First-principles data

electron-induced heterolytic cleavage WOI → WO⁺ + I⁻ in the gas phase by r2SCAN-D4//ωB97X-D3(BJ) (remark: not checked against measurements) -> thermochemical onset at 0 K 8.15 eV